At the PBEsol level, the (010) surface of YSc5N6 (Cmmm) (20.4 Å film) shows a DOS within ~0.2 eV of EF of 0.022 states/eV per atom. At the r2SCAN level, a (100)-oriented tetragonal Nb3MoCN2 surface (I4mm) (4.4 Å thick film) shows a DOS within ~0.2 eV of EF of 0.481 states/eV per atom.